MACE-MPA-0 (machine-learned potential) run on MnCoAsBr [P3m1], P = 4 GPa finished: atomic volume = 18 A^3/atom
PBEsol run on HfTi2VSi4 [Pmm2], P = 4 GPa finished: atomic volume = 14 A^3/atom